Calculated properties

## tetragonal ordered Mg₀.₅Zn₀.₅SiAs₂ (space group I-4), (100) face
r2SCAN+rVV10 results
specific surface energy: 0.98 J m-2

## trigonal Pt-Be compound Pt₃Be₂ (space group P-3m1), (02-21) face
r²SCAN results
specific surface energy: 2.22 J m-2

## Zr2TiN2 (space group C2/m), (201) surface
r2SCAN+rVV10 results
specific surface energy: 2.22 J m-2

## HfZrZn2 (space group Fm-3m), (110) surface
r²SCAN results
specific surface energy: 1.91 J m-2

## Sr2PdAl2 (space group C2/c), (111) surface
r²SCAN results
specific surface energy: 0.80 J m-2

## trigonal indium bismuth selenide In₂BiSe (space group P-3m1), (10-12) face
r2SCAN+rVV10 results
specific surface energy: 0.47 J m-2

## orthorhombic copper gallium oxide CuGaO₂ (space group Pna2₁), (100) face
r²SCAN results
specific surface energy: 0.82 J m-2

## monoclinic zirconium tantalum carbide Zr₅TaC₆ (space group C2/m), (131) face
r²SCAN results
specific surface energy: 1.65 J m-2

## MgBe2Te3 (space group Cmc21), (100) surface
r2SCAN+rVV10 results
specific surface energy: 0.43 J m-2

## orthorhombic ordered HgTe₀.₅S₀.₅ (space group Pna2₁), (110) face
r2SCAN+rVV10 results
specific surface energy: 0.26 J m-2

## orthorhombic strontium rhodium phosphide Sr₂Rh₃P₃ (space group Immm), (116) face
r²SCAN results
specific surface energy: 0.89 J m-2

## antiperovskite Nd₃PbN, (211) face
r²SCAN results
specific surface energy: 1.02 J m-2